With LAK ΔSCF on r²SCAN geometries, we obtain for a Ta atom (bonded to 1 O at 1.90 Å and 5 N at 2.11 to 2.29 Å; in the electrode's outer plane) in a stack of a-Al2O3 between two TaN(001) contacts (remark: atoms' shifts narrowly missed their lab check; one small model of the interface; the stack has a lower, rebuilt form) a Ta 4f core-level shift relative to the free TaF5 molecule (solid BE from EF, molecular BE from E_vac) of -10.81 eV and a Ta 4f chemical shift from the mean binding energy in the electrode interior of 0.87 eV.
With r²SCAN ΔSCF, we obtain for a Ta atom (bonded to 1 H at 1.88 Å, 1 O at 2.06 Å and 5 N at 2.11 to 2.40 Å; bonded to the added H; 0.4 Å outside the electrode's outer plane) at H on O's site (1.9 Å into the amorphous HfO2 from the electrode's outer plane) in a stack of TaN(001)/a-HfO2/TaN(001) stack with 4.8 extra O atoms per nm² (remark: atoms' shifts narrowly missed their lab check; one small model of the interface; the stack has a lower, rebuilt form; includes a wider rearrangement of the stack; atoms move off their sites) a Ta 4f core-level shift relative to the free TaF5 molecule (solid BE from EF, molecular BE from E_vac) of -11.22 eV and a Ta 4f XPS chemical shift from the mean line of the electrode interior in the defect-free stack of 0.63 eV.